crystal  space group  case  theory  calculated functional's gap in the rutile form [eV]
PdAl2  Fm-3m, No. 225  type: rutile  a second structure type  0.00
fluorite-type platinum dialuminide  -  -  the relaxation of a second structure type (r2SCAN)  0.00
fluorite-type scandium dihydride  Fm-3m, No. 225  -  the relaxation of a second structure type (r2SCAN)  0.00